Computed values

We ran r2SCAN on substitutional Sn on the Hf site in monoclinic hafnium dioxide (space group P21/c, no. 14) (most stable configuration of each charge state) (remark: not checked against measurements) and found that its (0/-2) CTL above the VBM is 3.82 eV, its pressure coefficient of ε(0/-2) − EV is 49 meV/GPa and its shift per unit pressure of the (0/-2) trap depth measured from the conduction band edge, EC − ET is -44 meV/GPa.
When substitutional La on the Ta site in B-tantalum(V) oxide is calculated with HSE06 (remark: less sure for a partly filled d or f shell; the carriers may be the host's own; a charge may not be stable; the host's gap is unsure), the (+4/+2) CTL above the VBM is 0.75 eV and the (+4/+2) CTL below the CBM is 4.01 eV.
When a vacant Si site in zircon-type hafnium(IV) silicate (μ_tot(q = -3) = 1 μB, μ_tot(q = -4) = 0 μB, q = -4 in a metastable atomic configuration) is calculated with DD-r2SCAN (remark: one charge is never the lowest (negative U)), the (-3/-4) CTL above the VBM is 3.94 eV and the (-3/-4) CTL below the CBM is 4.65 eV.
We ran r2SCAN on N_O in amorphous In-Ga-Zn-O (In:Ga:Zn = 2:1:3) (at an O site originally bonded to Ga at 1.86 Å, Zn at 1.95 Å, Ga at 1.95 Å) (remark: a learned potential made the glass; not checked against measurements, and a related check on crystals missed; one site in one model) and found that its (+1/-1) CTL above the VBM is 0.56 eV.
When substitutional Mn on the Ga site in indium gallium zinc oxide (space group P2/m, no. 10) (cation-ordered structure, total magnetic moment 2 μB for q = +2 and 3 μB for q = +1) is calculated with HISS (remark: this method missed its lab check), the (+2/+1) CTL above the VBM is 0.34 eV and the (+2/+1) CTL below the CBM is 3.70 eV.
We ran G0W0 from r2SCAN + r2SCAN relaxation energies on an interstitial Zn atom in GeSi3 (space group P-4m2, no. 115) (ordered phase of the alloy) (remark: a charge may not be stable; a lower state may be missing; not converged with the cell's size; not checked against measurements) and found that its (+2/+1) CTL above the VBM is 0.19 eV.
When V_Bi in free-standing monolayer BiOCl is calculated with rev-vdW-DF2 (remark: the same atoms are lower as another defect; its spin or shape changed in this method; such values missed their lab check), the acceptor ionization energy (0/-1) is 0.31 eV, the (0/-1) CTL below the CBM is 2.45 eV and the ε(0/-1) vs. vacuum is -7.35 eV.
When substitutional Pd on the Si site in 4H-carborundum (space group P63mc, no. 186) (at the h site of Si, total magnetic moment 3 μ_B for q = -1 and 2 μ_B for q = -2) is calculated with r2SCAN (remark: this method missed its lab check), the (-1/-2) CTL above the VBM is 2.22 eV and the (-1/-2) CTL below the CBM is 0.38 eV.
When an interstitial B atom in cubic strontium titanium oxide (space group Pm-3m, no. 221) is calculated with DD-RSH-CAM + a hydrogenic model with r2SCAN's band mass (remark: a lower state may be missing; this method missed its lab check), the (+3/+2) CTL above the VBM is 4.27 eV, the (+3/+2) CTL below the CBM is 0.00 eV, the (+2/+1) CTL above the VBM is 4.27 eV, the (+2/+1) CTL below the CBM is 0.00 eV, the (+1/0) CTL above the VBM is 4.27 eV and the donor ionization energy (+1/0) is 0.00 eV.
We ran HSE06 on substitutional Co on the Al site in zinc blende aluminum monophosphide (space group F-43m, no. 216) (remark: less sure for a partly filled d or f shell; a charge may not be stable; this method missed its lab check) and found that its (+1/0) CTL above the VBM is 0.05 eV and its donor ionization energy (+1/0) is 2.23 eV.
We ran r2SCAN with HSE06 band edges + a hydrogenic model with r2SCAN's band mass on an interstitial P atom in wurtzite indium mononitride (space group P63mc, no. 186) (remark: an unsure finite-size correction; a lower state may be missing; the guest may have taken a host atom's site; this method missed its lab check) and found that its (+5/+4) CTL above the VBM is 0.55 eV and its (+5/+4) CTL below the CBM is 0.13 eV.
We ran HSE06 on substitutional Sn on the Se site in monoclinic arsenic(III) selenide (Wyckoff position 4e, coordinated by 2 As at 2.41 Å on average) and found that its (+2/0) CTL above the VBM is 0.77 eV and its (+2/0) CTL below the CBM is 1.29 eV.
When substitutional Rh on the Ti site in anatase (titanium(IV) oxide) is calculated with DD-RSH-CAM (remark: less sure for a partly filled d or f shell), the (+3/+1) CTL above the VBM is 1.60 eV, the (+3/+1) CTL below the CBM is 3.06 eV, the (+1/0) CTL above the VBM is 1.63 eV, the donor ionization energy (+1/0) is 3.03 eV, the acceptor ionization energy (0/-1) is 2.39 eV and the (0/-1) CTL below the CBM is 2.27 eV.
We ran DD-RSH-CAM on interstitial Ta in beta-Si3N4 (space group P63/m) (remark: a lower state may be missing; spin-orbit coupling matters here, and is left out; less sure for a partly filled d or f shell; this method missed its lab check) and found that its acceptor ionization energy (0/-1) is 6.00 eV and its (0/-1) CTL below the CBM is 0.88 eV.
When an O–H defect pair (O(i)–H(i)) in alpha-quartz silicon(IV) oxide (μ_tot(q = +1) = 0 μB, μ_tot(q = 0) = 1 μB, q = 0 in a metastable atomic configuration) is calculated with DD-r2SCAN, the (+1/0) CTL above the VBM is 3.63 eV and the donor ionization energy (+1/0) is 6.95 eV.
When substitutional Sb on the Y site in yttrium aluminum nitride YAl3N4 (space group Cm, no. 8) (ordered phase of the alloy) is calculated with G0W0 from r2SCAN + r2SCAN relaxation energies (remark: the host's gap may be too narrow; not converged with the cell's size; not checked against measurements), the (+2/+1) CTL above the VBM is 2.65 eV and the (+1/0) CTL above the VBM is 2.77 eV.
We ran HISS on an interstitial Be atom in diamond cubic elemental silicon (space group Fd-3m, no. 227) (μ_tot(q = +1) = 1 μB, μ_tot(q = 0) = 0 μB, q = 0 in a metastable atomic configuration) (remark: this method missed its lab check) and found that its (+1/0) CTL above the VBM is 1.20 eV and its donor ionization energy (+1/0) is 0.22 eV.
When substitutional Pt on the Ga site in hexagonal gallium mononitride (net spin moment: 1 μB for charge +2, 2 μB for charge +1) is calculated with r2SCAN (remark: this method missed its lab check), the (+2/+1) CTL above the VBM is 0.08 eV and the (+2/+1) CTL below the CBM is 2.28 eV.
When substitutional Ni on the Si site in zinc blende GeSi is calculated with DD-RSH-CAM (remark: less sure for a partly filled d or f shell; this method missed its lab check), the acceptor ionization energy (0/-1) is 0.38 eV and the (0/-1) CTL below the CBM is 0.62 eV.
We ran r2SCAN+rVV10 on r2SCAN geometries on an extra Cu atom in amorphous Zr2Al2O7 (mean over cells' lowest sites) (remark: not checked against measurements; a learned potential made the glass; charge or spin leaves the guest in some cells) and found that its (+1/-1) CTL above the VBM is 3.32 eV.
When an interstitial Ru atom in hawleyite (cadmium(II) sulfide) is calculated with r2SCAN with HSE06 band edges (remark: a lower state may be missing; less sure for a partly filled d or f shell), the (+2/+1) CTL above the VBM is 0.99 eV, the (+2/+1) CTL below the CBM is 1.11 eV, the (+1/0) CTL above the VBM is 1.88 eV and the donor ionization energy (+1/0) is 0.23 eV.
We ran DD-r2SCAN on Li on Mg's site next to a vacancy of O in MgO (space group Fm-3m) (in its lowest form at each charge) (remark: not checked against measurements) and found that its acceptor ionization energy (0/-1) is 5.74 eV, its pressure coefficient of ε(0/-1) − EV is 9 meV/GPa and its shift per unit pressure of the (0/-1) trap depth measured from the conduction band edge, EC − ET is 55 meV/GPa.
When substitutional Na on the Sn site in tetragonal rutile tin(IV) oxide is calculated with HSE06 (remark: a charge may not be stable; the host's gap may be too narrow), the acceptor ionization energy (0/-1) is 1.37 eV, the (0/-1) CTL below the CBM is 1.49 eV, the (-1/-2) CTL above the VBM is 1.56 eV, the (-1/-2) CTL below the CBM is 1.30 eV, the (-2/-3) CTL above the VBM is 1.70 eV and the (-2/-3) CTL below the CBM is 1.16 eV.
When borosilicate glass with four B for every 15 Si, containing one interstitial Ga atom (mean of per-cell minimum-energy sites) is calculated with PBEsol on r2SCAN geometries (remark: not checked against measurements; the glass is a bond-switching model; inside a band), the (+3/+1) CTL above the VBM is -0.33 eV.
We ran r2SCAN+rVV10 on free-standing InSe monolayer with Se at the In site (remark: such values missed their lab check) and found that its (+2/+1) CTL above the VBM is -0.55 eV, its (+2/+1) CTL below the CBM is 2.62 eV, its ε(+2/+1) vs. vacuum is -6.82 eV, its (+1/0) CTL above the VBM is 0.31 eV, its donor ionization energy (+1/0) is 1.76 eV and its ε(+1/0) vs. vacuum is -5.96 eV.
We ran r2SCAN+rVV10 with HSE06 band edges on substitutional Rh on the B site in h-boron nitride (space group P63/mmc, no. 194) (remark: less sure for a partly filled d or f shell; a charge may not be stable; an unsure finite-size correction; the host's gap may be too narrow) and found that its (+2/+1) CTL above the VBM is 0.08 eV, its (+2/+1) CTL below the CBM is 5.44 eV, its (-2/-3) CTL above the VBM is 5.30 eV and its (-2/-3) CTL below the CBM is 0.22 eV.
When substitutional Ru on the Al site in α-aluminium oxide (space group R-3c, no. 167) (μ_tot(q = -2) = 1 μB, μ_tot(q = -3) = 2 μB, q = -2 in a metastable atomic configuration) is calculated with r2SCAN (remark: one charge is never the lowest (negative U); this method missed its lab check), the (-2/-3) CTL above the VBM is 6.39 eV and the (-2/-3) CTL below the CBM is 0.76 eV.
We ran rev-vdW-DF2 on Sb on Sn's site in free-standing monolayer SnS (puckered) (remark: such values missed their lab check) and found that its (+1/-1) CTL above the VBM is 1.17 eV, its (+1/-1) CTL below the CBM is 0.33 eV and its ε(+1/-1) vs. vacuum is -3.62 eV.
When substitutional Ga on the Y site in yttrium aluminum garnet (Y3Al5O12) is calculated with DD-RSH-CAM (remark: a charge may not be stable; the carriers may be the host's own; the host's gap may be too wide), the (+3/+2) CTL above the VBM is 1.39 eV, the (+3/+2) CTL below the CBM is 6.70 eV, the (+2/+1) CTL above the VBM is 1.50 eV and the (+2/+1) CTL below the CBM is 6.59 eV.
When Sn on Te's site in ZnTe (space group F-43m) is calculated with G0W0 from r2SCAN + r2SCAN+rVV10 relaxation energies (remark: spin-orbit coupling matters here, and is left out; not converged with the cell's size; not checked against measurements), the (-1/-2) CTL above the VBM is 1.65 eV.
We ran G0W0 from r2SCAN + r2SCAN+rVV10 relaxation energies on substitutional C on the Bi site in rhombohedral dibismuth tritelluride (space group R-3m, no. 166) (remark: spin-orbit coupling matters here, and is left out; not converged with the cell's size; not checked against measurements) and found that its acceptor ionization energy (0/-1) is 0.62 eV.
When an interstitial As atom in zinc blende ZnSe is calculated with DD-RSH-CAM (remark: a lower state may be missing; the guest may have taken a host atom's site; this method missed its lab check), the (+3/+1) CTL above the VBM is 0.65 eV and the (+3/+1) CTL below the CBM is 2.43 eV.